Calculated properties

Q: What does rev-vdW-DF2 give for the band of the symmetric Mo-O stretch of O bonded to two Hf and Mo (one mode per cell) at the reacting site after the step O-H* + O-MoO2Cl* → (O)2MoO2* + HCl (earlier: MoO2Cl2 binds at O-H and loses Cl as HCl) on OH-terminated monoclinic HfO2(001) (7.6 bridging OH nm⁻²) (1.1 nm² cell) (remark: the product may have lower forms)?
A: The d_avg of the bonds involved in the stretching mode is 1.962 angstrom.

Q: What does rev-vdW-DF2 give for the band of the Ru-C stretch of CH bonded to two C and Ru (the higher in wavenumber of 2 such; 2 modes per cell) at the reacting site before the step O-H* + O-Ru(EtCp)* → (O)2Ru* + EtCpH (earlier: Ru(EtCp)(dmpd) binds at O-H and loses dmpd as Hdmpd; dmpd = 2,4-dimethylpentadienyl) on amorphous SiO2 surface model (OH coverage = 4.1 nm⁻²) (1.5 nm² cell) (remark: one small patch, and a learned potential made the glass)?
A: The d_avg of the bonds involved in the stretching mode is 2.104 angstrom.

Task: estimate the DFT-PBEsol result for the band of the antisymmetric C-H stretch of CH2 bonded to C and N (mixed with the C-H stretch of CH3 bonded to N; 2 modes per cell) at the reacting site after the step N-Hf(NH2)(NEtMe)2* + NH3 → N-Hf(NH2)2(NEtMe)* + HNEtMe (earlier: Hf(NEtMe)4 binds at N-H and loses NEtMe as HNEtMe, then NH3 replaces the grafted group's NEtMe with NH2, releasing HNEtMe) on NH2/NH-terminated β-Si3N4(0001) (6.0 NH2 nm⁻², 6.0 NH nm⁻²) (1.5 nm² cell) (remark: the product may have lower forms).
Answer: d_avg of the bonds involved in the stretching mode 1.118 angstrom

Q: What does DFT-PBEsol give for the band of the O-H stretch of weakly hydrogen-bonded OH bonded to two La (mixed with the O-H stretch of OH bonded to three La; one mode per cell) on hydroxylated hexagonal La2O3(0001), with 10.0 OH per nm² (1.2 nm² cell) (remark: one of several forms of this termination)?
A: The d_avg of the bonds involved in the stretching mode is 0.973 angstrom.

Q: What does rev-vdW-DF2 give for the band of the W-O stretch of O bonded to C and W (mixed with the symmetric W-C stretch of C bonded to Mo, O and three W; 2 modes per cell) at the reacting site after the step Mo(CO)6 → Mo(CO)5* + CO* on W(110) with no preadsorbed species (1.1 nm² cell) (remark: the product may have lower forms)?
A: The d_avg of the bonds involved in the stretching mode is 2.082 angstrom.

Q: What does DFT-PBEsol give for the band of the symmetric Sn-H stretch of SnH2 bonded to Ge (one mode per cell) at the reacting site after the step SnH4(g) → SnH3* + H* (at neighbouring atoms of two dimers in one row (bare Si and bare Ge)) on adsorbate-free Si(001)-(2x1) (2.4 nm² cell) (remark: the product may have lower forms)?
A: The d_avg of the bonds involved in the stretching mode is 1.725 angstrom.

Q: What does r²SCAN+rVV10 give for the band of the antisymmetric C-H stretch of CH3 bonded to N (3 modes per cell) at the reacting site after the step SiMe3(NMe2) → SiMe3* + NMe2* on Mo(110), with half a layer of O in threefold hollows (2×1) (1.1 nm² cell) (remark: the product may have lower forms)?
A: The d_avg of the bonds involved in the stretching mode is 1.096 angstrom and the bond-projected interatomic force constant in Cartesian coordinates is 28.9 eV/Å².

Task: estimate the rev-vdW-DF2 result for the band of the Al-O stretch of OH bonded to Al (mixed with the motion of the slab's own bonds; bend of OH bonded to Al; the lower in wavenumber of 2 such; one mode per cell) at the reacting site before the step O-H* + HfCl4 → O-HfCl3* + HCl on amorphous Al2O3 surface model (OH coverage = 7.2 nm⁻²) (1.1 nm² cell) (remark: one small patch, and a learned potential made the glass; other bonds also changed, which the equation doesn't show).
Answer: d_avg of the bonds involved in the stretching mode 1.747 angstrom

Task: estimate the r²SCAN+rVV10 result for the band of the symmetric Sn-F stretch of F bonded to two Sn (6 modes per cell) on fluorinated rutile SnO2(110), with 4.7 terminal F and 4.7 bridging F per nm² (1.3 nm² cell).
Answer: d_avg of the bonds involved in the stretching mode 2.086 angstrom and bond-projected interatomic force constant in Cartesian coordinates 7.1 eV/Å²

Task: estimate the DFT-PBEsol result for the band of the Hf-Cl stretch of Cl bonded to Hf (one mode per cell) at the reacting site after the step HfCl4 → HfCl3* + Cl* on bare Rh(111) (1.0 nm² cell) (remark: the product may have lower forms).
Answer: d_avg of the bonds involved in the stretching mode 2.327 angstrom

Task: estimate the rev-vdW-DF2 result for the band of the antisymmetric W-F stretch of F bonded to Ru and W (the higher in wavenumber of 2 such; one mode per cell) at the reacting site before the step WF5* → WF4* + F* (earlier: WF6 dissociates at its bond to F) on Ru(0001) with no preadsorbed species (1.0 nm² cell).
Answer: d_avg of the bonds involved in the stretching mode 1.996 angstrom

Task: estimate the rev-vdW-DF2 result for the band of the Mo-O stretch of O bonded to Mo (one mode per cell) at the reacting site after the step MoO2Cl2 → MoOCl2* + O* on Cu(111) with no preadsorbed species (0.9 nm² cell) (remark: the product may have lower forms).
Answer: d_avg of the bonds involved in the stretching mode 1.672 angstrom

Q: What does rev-vdW-DF2 give for the band of the antisymmetric Co-O stretch of O bonded to three Co and Mo (one mode per cell) at the reacting site after the step MoOCl4 → MoOCl3* + Cl* on Co(0001) with no preadsorbed species (0.8 nm² cell) (remark: the product may have lower forms)?
A: The d_avg of the bonds involved in the stretching mode is 1.977 angstrom.

Q: What does DFT-PBEsol give for the band of the symmetric Ti-F stretch of F bonded to three Ti (the higher in wavenumber of 2 such; one mode per cell) on TiN(111), with a full layer of F in the places of the next N (0.9 nm² cell) (remark: an idealized termination)?
A: The d_avg of the bonds involved in the stretching mode is 2.132 angstrom.

Task: estimate the r²SCAN+rVV10 result for the band of the antisymmetric C-H stretch of CH3 bonded to Si (4 modes per cell) at the reacting site after the step SiMe3* → SiMe2* + Me* (earlier: SiMe3(NMe2) dissociates at its bond to NMe2) on Al(111) with no preadsorbed species (1.1 nm² cell) (remark: the product may have lower forms).
Answer: d_avg of the bonds involved in the stretching mode 1.095 angstrom and bond-projected interatomic force constant in Cartesian coordinates 29.9 eV/Å²

Task: estimate the r²SCAN+rVV10 result for the band of the antisymmetric Zn-O stretch of O bonded to Al and two Zn (one mode per cell) at the reacting site after the step AlMe2* → AlMe* + Me* (earlier: AlMe3 monomer dissociates at its bond to Me) on amorphous InGaZnO4 with no adsorbates (1.2 nm² cell) (remark: one small patch, and a learned potential made the glass; the product may have lower forms).
Answer: d_avg of the bonds involved in the stretching mode 1.933 angstrom and bond-projected interatomic force constant in Cartesian coordinates 7.7 eV/Å²

Task: estimate the r²SCAN+rVV10 result for the band of the symmetric C-H stretch of CH3 bonded to C (3 modes per cell) at the reacting site after the step Si-H* + Hf(NEtMe)4 → Si-Hf(NEtMe)3* + HNEtMe on H:Si0.5Ge0.5(100)-2×1 with both atoms of every dimer singly H-terminated (1.2 nm² cell) (remark: one random arrangement of the alloy; the product may have lower forms).
Answer: d_avg of the bonds involved in the stretching mode 1.093 angstrom and bond-projected interatomic force constant in Cartesian coordinates 29.7 eV/Å²

Task: estimate the r²SCAN+rVV10 result for the band of the symmetric N-C stretch of CH3 bonded to N (one mode per cell) at the reacting site before the step SiMe3* → SiMe2* + Me* (earlier: SiMe3(NMe2) dissociates at its bond to NMe2) on Ir(111) with no preadsorbed species (1.0 nm² cell).
Answer: d_avg of the bonds involved in the stretching mode 1.470 angstrom and bond-projected interatomic force constant in Cartesian coordinates 17.5 eV/Å²